First-principles data

Calculations on the reaction Et2S2 → C2H5S* + C2H5S* (Et2S2 = diethyl disulfide) on clean tungsten (110) surface (1.13 nm² surface unit cell, gas-phase pressure of 10 Pa) with transition-state theory on rev-vdW-DF2//r2SCAN+rVV10 (remark: this method missed its lab check on sticking probabilities; a lower, reacted state exists; an upper limit; no saddle was found) yield a base-10 logarithm of the per-site net rate in s⁻¹ at 150 °C, assuming no competing reactions of 4.4, a base-10 logarithm of the per-site net rate in s⁻¹ at 250 °C, assuming no competing reactions of 4.3, a base-10 logarithm of the per-site net rate in s⁻¹ at 350 °C, assuming no competing reactions of 4.3 and a base-10 logarithm of the per-site net rate in s⁻¹ at 450 °C, assuming no competing reactions of 4.2. With RPBE ΔSCF on r2SCAN+rVV10 geometries, we obtain for an As atom (bonded to 3 H, and to Ir of the surface) of intact adsorbed AsH3 on p(2×2)-O/Ir(111) (0.25 ML, fcc hollow) (adsorbate coverage of 0.98 per nm²) (remark: not checked against measurements) a work-function-corrected As 3d5/2 binding energy shift vs. As with 3 bonded H neighbours in AsH3 vapour (Φ of the adsorbate-free surface added) of -0.94 eV. With RPBE, we obtain for P substituting for Ru at the Σ5 (210)[001] symmetric tilt grain boundary in RuAl with the CsCl structure (A = 1.19 nm² per solute) (remark: not checked against measurements) a Rice-Wang strengthening energy per solute atom (positive = strengthening, negative = embrittling), solute in its most stable site on either fracture surface of -1.14 eV. Calculations on the reaction Ru(tmm)(CO)3 → Ru(tmm)(CO)2* + CO (Ru(tmm)(CO)3 = tricarbonyl(trimethylenemethane)ruthenium) at a full inhibitor layer of (dimethylamino)trimethylsilane (bound by SiMe3(NMe2) + H* → SiC3H9* + C2H7N; 2.5 per nm²), less one molecule per cell, on amorphous HfO2 with 6.7×10¹⁴ OH/cm² (1.19 nm² surface unit cell, gas-phase pressure of 10 Pa) with transition-state theory on optB88-vdW//r2SCAN+rVV10 (remark: not checked against measurements; an unconfirmed saddle; one patch of a glass that a learned potential made; the top may be a constrained point on the way into the layer; with estimated vibrations) yield an Arrhenius activation energy of the reaction from the adsorbed state at 250 °C of 1.89 eV, a log10 of the rate constant from the adsorbed state in s⁻¹ at 250 °C of -5.0, a log10 of the back-reaction rate constant in s⁻¹ at 250 °C of 6.8 and a base-10 logarithm of the reactive sticking coefficient, 250 °C of -14.4.